r2SCAN+rVV10 predicts that neutral antisite lithium on the cobalt sublattice (Li_Co) in LiCo2O4 (Fd-3m, cubic) (28-atom host supercell) has a density of electronic states g(E) within roughly 0.4 eV on either side of the Fermi level of 0.274 states/eV per atom, a spin polarization near E_F of -80.40 %, a total magnetic moment per cell of 5.999 μ_B and a maximum site-projected spin moment of 0.789 μ_B. vdW-DF3-opt2 gives a substitutional indium impurity at the mercury site (In_Hg) in CsLiHgSe2 (Cmme, orthorhombic) (substituted fraction x = 1/6) (remark: doubtful: it includes the strain energy of another functional's geometry) an energy of substitution of 0.87 eV. rMS-RPBEl predicts that Bi substituting for Sb in CeSb (Fm-3m) (1 in 16) (remark: doubtful: the run may have ended in a false, metastable or unconverged electronic or spin state) has a total magnetic moment per cell of 13.79 μ_B and a maximum site-projected spin moment of 0.808 μ_B. GGA-PBEsol predicts that the (101) surface of Pd5Cu4 (I4/mmm) (6.7 Å film) has a density of electronic states g(E) within roughly 0.2 eV on either side of the Fermi level of 0.977 states/eV per atom. BEEF-vdW predicts that Ba2CN2BrI (Cm, monoclinic) has a calculated widest gap in the density of states around E_F of 4.056 eV and a calculated gap between the highest occupied and lowest unoccupied levels of 4.056 eV. PET-OMAD-S (machine-learned potential) gives MoRh2Zn (P4/mmm, tetragonal) a Voigt–Reuss–Hill shear modulus of 107.8 GPa, a Hill Young's modulus E_H of 277.6 GPa, an elastic constant C11 of 377.8 GPa, an elastic constant C12 of 121.0 GPa, an elastic constant C13 of 170.8 GPa and an elastic constant C33 of 285.8 GPa. HISS gives a substitutional arsenic impurity at the sulfur site (As_S) in Mg2CuGaS4 (I-42m, tetragonal) (substituted fraction x = 1/16) (remark: doubtful: the cell isn't fully relaxed) a calculated widest gap in the density of states around E_F of 1.497 eV, a calculated gap between the highest occupied and lowest unoccupied levels of 0.991 eV, a total magnetic moment per cell of 1 μ_B and a maximum site-projected spin moment of 0.289 μ_B. rVV10 predicts that a substitutional platinum impurity at the tungsten site (Pt_W) in 2H-tungsten(IV) telluride (P63/mmc, hexagonal) (substituted fraction x = 1/8) has an energy of substitution of 0.80 eV.